Computed values

r²SCAN+rVV10 gives Ga3AlIn2Sb6 [Cm] (remark: doubtful: it includes the strain energy of another functional's geometry) a ΔEf of 0.03 eV/atom. LDA predicts that monoclinic W2CrMoO12 (tungsten chromium molybdenum oxide) [Cm] (remark: doubtful: it includes the strain energy of another functional's geometry) has a ΔEf of -2.19 eV/atom. MACE-MPA-0 (machine-learned potential) gives rhombohedral FeCoSi4 (iron cobalt silicide) [R-3m] a ΔEf of -0.39 eV/atom. PET-OMat-S (machine-learned potential) gives orthorhombic Zr2VW3Si3 (zirconium vanadium tungsten silicide) [Amm2] a ΔEf of -0.43 eV/atom. PW91 predicts that monoclinic Cd4ZnSe3S2 [Cm] has a ΔEf of -0.66 eV/atom. PBE+D3(BJ) predicts that a sheet of TlGaS2 [P3m1] (1 layer) has a ΔEf of -0.33 eV/atom. PBE gives a sheet of Ge2Bi2InGaSe8 a ΔEf of -0.35 eV/atom. MACE-MPA-0 (machine-learned potential) gives β-molybdenum diboride a ΔEf of -0.45 eV/atom. Measurements on MoB2 (phase not stated) find a formation enthalpy of -23 kcal/mol, or -0.332 eV/atom (298 K). PBE gives orthorhombic RuRh3 intermetallic [Imm2] a ΔEf of 0.04 eV/atom. PET-OMAD-S (machine-learned potential) predicts that wurtzite carborundum has a ΔEf of -0.27 eV/atom. As measured, SiC (phase not stated) has a formation enthalpy of -65.3 kJ/mol (298 K, marked uncertain). SevenNet-l3i5 (machine-learned potential) gives a 2D sheet of tetragonal SnCuO2 (tin copper oxide) [P4mm] (number of layers: 1) (remark: doubtful: it includes the strain energy of another functional's geometry) a ΔEf of -0.83 eV/atom. PBE+D3(BJ) gives a sheet of 3R-TaS2 [R3m] (1 layer) a ΔEf of -1.06 eV/atom. PBEsol predicts that orthorhombic WMoC (tungsten molybdenum carbide) [Pnc2] has a ΔEf of -0.15 eV/atom. PBEsol predicts that K2Li2HfTiN4 [I-42m] has a ΔEf of -0.95 eV/atom. PET-OMat-S (machine-learned potential) gives hexagonal diindium trisulfide [P6_1] a ΔEf of -0.57 eV/atom. Experiment gives In2S3 (SOL-A) a formation enthalpy of -85 kcal/mol, or -0.737 eV/atom (298 K). PET-OMat-S+D3(BJ) (machine-learned potential) gives ZnGeN2 [R3m] a ΔEf of -0.16 eV/atom.